Simulation summary

formula  space group  case  method  mean atomic volume [Å³/atom]
Pb5Cl2Br8  P4/n  -  PET-MAD-S 1.6 (machine-learned potential)  30.7
BiSrNO₂  No. 140  at 5 GPa  PET-OMAD-S (machine-learned potential)  14.2
NaAsNI  R3m  -  PBEsol  19.0
ordered Ta₀.₅Nb₀.₅As₀.₂₅P₀.₇₅  No. 25  uniaxial strain ε = +1.2% along [100]  PET-OMat-S (machine-learned potential)  16.5